Calculated properties

[ωB97X-D3(BJ)] gaseous GeMe2Cl⁻, singlet, anion of: chlorodimethylgermanium: center–ligand internuclear distance R(Ge–C) = 2.026 Å, Ge–Cl distance = 2.363 Å, carbon–germanium–carbon angle = 95 °, angle C-Ge-Cl = 94 °
[ωB97X-D3(BJ)] gaseous GeMe2(OMe)⁺, singlet, cation of: methoxodimethylgermanium: center–ligand internuclear distance R(Ge–C) = 1.908 Å, Ge–O distance = 1.705 Å, carbon–germanium–carbon angle = 130 °, smallest carbon–germanium–oxygen angle = 112 °, largest C–Ge–O bond angle = 118 °
[ωB97X-D3(BJ)] gaseous GeMe(NMe2)⁺, doublet, cation of: (dimethylamido)(methyl)germanium: center–ligand internuclear distance R(Ge–C) = 1.956 Å, Ge–N distance = 1.750 Å, angle C-Ge-N = 119 °
[ωB97X-D3(BJ)] gaseous GeMe2Cl, name: chlorodimethylgermanium: center–ligand internuclear distance R(Ge–C) = 1.958 Å, Ge–Cl distance = 2.176 Å, carbon–germanium–carbon angle = 112 °, angle C-Ge-Cl = 106 °
[ωB97X-D3(BJ)] gaseous GeMeF⁻, doublet, anion of: fluoro(methyl)germanium: Ge–C distance = 2.041 Å, Ge–F distance = 1.863 Å, angle C-Ge-F = 94 °
[ωB97X-D3(BJ)] gaseous GeMe3(OiPr)⁺, doublet, cation of: isopropoxytrimethylgermane: center–ligand internuclear distance R(Ge–C) = 1.925 Å, Ge–O distance = 1.969 Å, carbon–germanium–carbon angle = 117 °, smallest carbon–germanium–oxygen angle = 98 °, largest C–Ge–O bond angle = 105 °
[ωB97X-D3(BJ)] gaseous GeMe(OMe)2⁻, singlet, anion of: dimethoxo(methyl)germanium: center–ligand internuclear distance R(Ge–C) = 2.029 Å, center–ligand internuclear distance R(Ge–O) = 1.889 Å, smallest carbon–germanium–oxygen angle = 92 °, largest C–Ge–O bond angle = 99 °, oxygen–germanium–oxygen angle = 97 °
[PBE0-D3(BJ)] gaseous GeMe(OMe)3: central-atom-to-ligand Ge-C distance = 1.914 Å, r_min(Ge–O), centre to ligand = 1.756 Å, maximum Ge-O distance between the central atom and its ligands = 1.771 Å, IAO partial charge of the central Ge atom = 1.53 e, net Bader charge on the Ge center = 2.25 e
[ωB97X-D3(BJ)] gas-phase ligand-exchange reaction GeCl4 + Al(C2H5)3 → GeCl3CH2CH3 + Al(C2H5)2Cl: Ge-C bond length in the first product (bond formed by the reaction) = 1.93 Å, first-product Mayer bond order for the newly created Ge–C bond = 1.04, Hirshfeld charge q(Ge) in the first product = 0.42 e, distance between the newly bonded Al and Cl atoms in the second product = 2.11 Å, Mayer bond order of the second product's new aluminum–chlorine bond = 1.14, Hirshfeld charge on Al in the second product = 0.56 e